Calculated properties

According to LDA, In2AlPAs2 in I-4m2 has an electron effective mass m* of 0.04 m_0.
At the PBEsol level, trigonal ordered Mg0.25Cd0.75Se0.25Te0.75 in P3m1, no. 156 shows an electron effective mass m* of 0.09 m_0.
According to N12, K4Cu2SbBi in Amm2 has an electron effective mass m* of 0.20 m_0.
According to PBEsol, Ag4Ga4Se3S5 in P1 has an electron effective mass m* of 0.11 m_0.
According to r2SCAN+rVV10, a free-standing 2D crystal of rhombohedral MgCaP2Se6 in R3, no. 146 (2 layers) has an electron effective mass m* of 0.46 m_0.
At the OFR2 level, monoclinic ordered InBiS0.5Se0.5Te2 in Cm, no. 8 shows an electron effective mass m* of 0.22 m_0.
At the HSEsol+SOC level, RbLi2InCl6 in R-3 shows an electron effective mass m* of 0.73 m_0.
According to r²SCAN, orthorhombic GaNaPH in Cmc2_1, no. 36 (remark: doubtful) has an electron effective mass m* of 0.32 m_0.
According to LDA (VWN), monoclinic ScLiNaSbS4 in P2/m, no. 10 has an electron effective mass m* of 0.75 m_0.
At the SCAN level, a sheet of Sn4SSe7 in Cm (2 layers) (remark: doubtful) shows an electron effective mass m* of 0.32 m_0.
According to LDA+U, orthorhombic ZnCa2O3 in Immm, no. 71 has an electron effective mass m* of 0.37 m_0.
According to HSE06, monoclinic ordered Cd1.5Hg2.5BeSTe4 in Pm, no. 6 has an electron effective mass m* of 0.08 m_0.
According to PBEsol, monoclinic Pb7Ge5O16 in Pm, no. 6 has an electron effective mass m* of 0.37 m_0.
At the rSCAN level, monoclinic ordered Ba0.5Sr0.5HBr2 in Pm, no. 6 shows an electron effective mass m* of 0.71 m_0.
According to r²SCAN, tetragonal BeMgSe2 in I-42d, no. 122 has an electron effective mass m* of 0.38 m_0.
According to PBEsol, orthorhombic VNbSc2O8 in Amm2, no. 38 (remark: doubtful) has an electron effective mass m* of 1.34 m_0.